Q: What does SevenNet-0 (machine-learned potential) give for InGaPAs (space group Pmn2_1)?
A: The volume is 24.8 Å³/atom.

Task: estimate the PBE result for hexagonal lanthanum chloride (space group P6_3/m).
Answer: volume 27.4 Å³/atom

Task: estimate the PW91 result for Hg2Al3InSe8 (space group C2).
Answer: formation energy per atom -0.73 eV per atom

Task: estimate the SevenNet-l3i5 (machine-learned potential) result for Ba2SrPbSn4O12 (space group I4/mmm).
Answer: volume 14.3 Å³/atom

Task: estimate the MS2 result for Cd12S10TeSe (space group P1) (remark: doubtful: it includes the strain energy of another functional's geometry).
Answer: formation energy per atom -0.58 eV per atom

Task: estimate the PW91 result for neutral V_F (1-fold site) in CsTlSnF6 (space group P3m1) (27-site supercell).
Answer: net magnetic moment of the simulation cell (spin only) 1 Bohr magnetons and highest spin moment of any atom 0.466 Bohr magnetons

Q: What does HSE06 give for the (0 1 0) surface of indium(I) bromide (space group Cmcm) (18.1 Å thick film)?
A: The CBM depth below vacuum is 3.05 eV.

Task: estimate the PBE result for Bi2O2Te (space group I4/mmm).
Answer: density of electronic states g(E) within roughly 0.2 eV on either side of the Fermi level 0.048 states/eV per atom